First-principles data

W7TcSi2 [P4/mmm], element: Si by r2SCAN meta-GGA → E_surf for the lowest-energy termination of the most easily formed face 2.30 J/m^2, WF of the most easily formed facet in its most stable termination 4.45 eV, silicon share of the lowest-energy facet viewed down the surface normal 80 %
Ca₉ReO₉ [P4/nmm, #129] by r2SCAN meta-GGA → E_surf for the lowest-energy termination of the most easily formed face 0.77 J/m^2, WF of the most easily formed facet in its most stable termination 0.98 eV
Cs₂Zr₉C₆Bi₂Te₂ [R-3, #148] by GGA-PBEsol → E_surf for the lowest-energy termination of the most easily formed face 0.05 J/m^2, WF of the most easily formed facet in its most stable termination 1.24 eV
BaRuGeO [P4/nmm, #129] by r2SCAN+rVV10 → E_surf for the lowest-energy termination of the most easily formed face 0.64 J/m^2, WF of the most easily formed facet in its most stable termination 1.50 eV
CuPS [Pnma, #62] by r2SCAN meta-GGA → E_surf for the lowest-energy termination of the most easily formed face 0.47 J/m^2, WF of the most easily formed facet in its most stable termination 4.39 eV
PdSi₉ [P-3m1, #164] by r2SCAN meta-GGA → E_surf for the lowest-energy termination of the most easily formed face 1.13 J/m^2, WF of the most easily formed facet in its most stable termination 4.10 eV, palladium share of the lowest-energy facet viewed down the surface normal 73 %
Ca₃Mg₂RuO₃ [P4/nmm, #129] by r2SCAN+rVV10 → E_surf for the lowest-energy termination of the most easily formed face 0.95 J/m^2
La₅O₄Se₂F₂ [R-3m, #166] by r2SCAN meta-GGA → E_surf for the lowest-energy termination of the most easily formed face 0.43 J/m^2, WF of the most easily formed facet in its most stable termination 2.23 eV
BaLa₉As₈SeS [Cm, #8] by r2SCAN+rVV10 → E_surf for the lowest-energy termination of the most easily formed face 1.23 J/m^2, WF of the most easily formed facet in its most stable termination 2.88 eV
V₉S₁₆ [C2/m, #12] by r2SCAN meta-GGA → E_surf for the lowest-energy termination of the most easily formed face 0.11 J/m^2
Sc₂Ti₁₁Mo₈Pt₃B₂₄ [Pmmm, #47], element: Pt by r2SCAN meta-GGA → E_surf for the lowest-energy termination of the most easily formed face 1.61 J/m^2, WF of the most easily formed facet in its most stable termination 4.97 eV, platinum share of the lowest-energy facet viewed down the surface normal 82 %
Ba₃AgCrN₃ [P6₃/m, #176] by r2SCAN meta-GGA → E_surf for the lowest-energy termination of the most easily formed face 0.47 J/m^2, WF of the most easily formed facet in its most stable termination 2.56 eV